First-principles data

- gas-phase reaction NiCl2(NCMe) → NiCl2 + MeCN, NCMe: acetonitrile: r2SCAN-D4//PBE0-D3(BJ) (remark: this method missed its lab check) bond dissociation enthalpy at 298 K 91.3 kJ/mol
- gas-phase reaction SnEt → Sn + Et: ωB97M(2)//PBE0-D3(BJ) (remark: spin-orbit coupling is treated only roughly) bond dissociation enthalpy at 298 K 177.7 kJ/mol
- gas-phase reaction GaCl3(SMe2) → GaCl3 + Me2S: ωB97M-V//PBE0-D3(BJ) (remark: this method missed its lab check) bond dissociation enthalpy at 298 K 110.0 kJ/mol, Gibbs energy of reaction at 298 K and 1 bar 64 kJ/mol, Gibbs energy of reaction at 500 K and 1 bar 31 kJ/mol, Gibbs energy of reaction at 700 K and 1 bar -1 kJ/mol
- the gas-phase reaction WCl4(NH2)2 → WCl3(NH2)2 + Cl: r2SCAN-D4//PBE0-D3(BJ) bond dissociation enthalpy at 298 K 232.2 kJ/mol
- the gas-phase reaction SiMe2(NH2)2 → SiMe2(NH2) + NH2: ωB97M(2)//PBE0-D3(BJ) (remark: not checked against measurements) bond dissociation enthalpy at 298 K 464.4 kJ/mol
- gas-phase reaction TiCl3(NEt2) → TiCl3 + NEt2: ωB97M-V//PBE0-D3(BJ) (remark: not checked against measurements; unsure, as CCSD(T) disagrees) bond dissociation enthalpy at 298 K 279.7 kJ/mol, Gibbs energy of reaction at 298 K and 1 bar 226 kJ/mol, Gibbs energy of reaction at 500 K and 1 bar 188 kJ/mol, Gibbs energy of reaction at 700 K and 1 bar 151 kJ/mol
- gas-phase reaction Zr(MeCp)(OEt)3 → Zr(MeCp)(OEt)2 + OEt: r2SCAN-D4//PBE0-D3(BJ) (remark: not checked against measurements) bond dissociation enthalpy at 298 K 423.5 kJ/mol
- gas-phase reaction Pt(CO)3(PF3) → Pt(CO)2(PF3) + CO: ωB97M-V//PBE0-D3(BJ) in PySCF (remark: not checked against measurements) bond dissociation enthalpy at 298 K 50.9 kJ/mol